Computed values

Crystal; Symmetry; Case; Method; Number of singly occupied orbitals in the -4 charge state
ordered Hf0.75Ti0.25O2; P-1; vacant Hf site (Va_{Hf}), lattice site 2i, frac. coords [0.22, 0.29, 0.48]; r2SCAN with HSE06 band edges; 0.00